| Compound | Symmetry | System | Functional | Result |
|---|---|---|---|---|
| monoclinic NbMn₂P₁₂(001) surface | C2/c, No. 15 | top layer P, then Mn | DFT (r2SCAN) | outward displacement of the outermost P atoms relative to the slab centre 0.10 Å |
| tetragonal TiIr(100) surface | - | top layer a half layer of Ir, then Ti | DFT (r2SCAN) | outward displacement of the outermost Ir atoms relative to the slab centre -0.29 Å |
| cubic antiperovskite Sr₃SnO(110) surface | - | top layer a half layer of Sr, then SrSnO | r²SCAN+rVV10 | outward displacement of the outermost Sr atoms relative to the slab centre -0.39 Å |
| orthorhombic Pt₂PdAl(001) surface | Fmmm, No. 69 | top layer a half layer of PtPd, then PtAl | DFT (r2SCAN) | outward displacement of the outermost Pt atoms relative to the slab centre -0.37 Å; outward displacement of the outermost Pd atoms relative to the slab centre -0.23 Å |
| hexagonal CaCuBi(0001) surface | P6₃/mmc, No. 194 | top layer a half layer of Ca, then CuBi | r²SCAN+rVV10 | outward displacement of the outermost Ca atoms relative to the slab centre -0.47 Å |
| Sc4Te5Se | C2/m | (100) surface, ending in ScTe2 over Sc2TeSe | r²SCAN+rVV10 | outward displacement of the outermost Te atoms relative to the slab centre 0.06 Å; outward displacement of the outermost Sc atoms relative to the slab centre -0.24 Å |
| trigonal CdZnSe₂(112̄0) surface | P3m1, No. 156 | top layer CdZnSe₂, then CdZnSe₂ | r²SCAN+rVV10 | outward displacement of the outermost Cd atoms relative to the slab centre -0.37 Å; outward displacement of the outermost Zn atoms relative to the slab centre -0.60 Å |
| orthorhombic Ba₃InP₃(001) surface | Pnma, No. 62 | top layer a half layer of Ba, then Ba, P, P, P, Ba, In, In, Ba, P, P, P, Ba, 2 Ba and Ba | r²SCAN+rVV10 | outward displacement of the outermost Ba atoms relative to the slab centre -0.18 Å |
| trigonal TlScMo₂O₈(0001) surface | P3̄m1, No. 164 | top layer a half layer of Tl, then O | DFT (r2SCAN) | outward displacement of the outermost Tl atoms relative to the slab centre -0.23 Å |
| Sr3W2O9 | C2/c | (10-2) surface, ending in O over O and O | DFT (r2SCAN) | outward displacement of the outermost O atoms relative to the slab centre 0.22 Å |
| monoclinic V₂O₃(OH)₂(001) surface | C2/m, No. 12 | top layer H, then O | r²SCAN+U+rVV10 | outward displacement of the outermost H atoms relative to the slab centre -0.15 Å |
| monoclinic Sn₂OF₂(010) surface | C2/m, No. 12 | top layer Sn, then 2 F | r²SCAN+rVV10 | outward displacement of the outermost Sn atoms relative to the slab centre 0.00 Å |